Computed values

HSE06-D3(BJ)//r2SCAN+rVV10 predicts that the reaction O-H* + BF3 → O-BF2* + HF (first ligand exchange) on SiO2(101) (α-cristobalite, 4.9 single silanols/nm²) (1.63 nm² cell) has a theoretical HOMO–LUMO gap of the thin slab before reaction (including surface states) of 7.75 eV, an ε_HOMO of the starting slab relative to the vacuum level of -9.19 eV, a lowest unoccupied orbital energy of the unreacted slab on the vacuum scale of -1.44 eV, a theoretical thin-slab Eg at the TS including surface states of 7.75 eV, a theoretical E_gap (thin slab, incl. surface states, after reaction, any gas product removed) of 7.82 eV and an E_HOMO (slab, vs. vacuum, after reaction, any gas product removed) of -9.30 eV.